1. m-ZrO2, N_i, charge 0, spin 1/2, about C1 symmetry, nucleus: Zr with 7 O at 2.05 to 2.35 Å and 1 N at 2.74 Å, 2.74 Å from the atom with the most spin: hybrid DFT (HSE06) (remark: this charge is never the stable one) quadrupole coupling eQVzz/h of ⁹¹Zr -40.9 MHz, field-gradient asymmetry η 0.58, net spin on the atom (in its Voronoi cell) 0.003 electrons, net s spin on the atom (in its PAW sphere) -0.001 electrons, net d spin on the atom (in its PAW sphere) 0.001 electrons, net f spin on the atom (in its PAW sphere) 0.001 electrons
2. ordered Hf0.5Zr0.5O2 in No. 7, Si_Hf, polar orthorhombic phase, Hf and Zr in alternate (001) planes, charge +1, spin 1/2, about C1 symmetry, nucleus: Zr with 7 O at 2.03 to 2.27 Å, 3.73 Å from the atom with the most spin: hybrid DFT (HSE06) quadrupole coupling eQVzz/h of ⁹¹Zr -28.4 MHz, field-gradient asymmetry η 0.83, net spin on the atom (in its Voronoi cell) -0.001 electrons, net d spin on the atom (in its PAW sphere) -0.001 electrons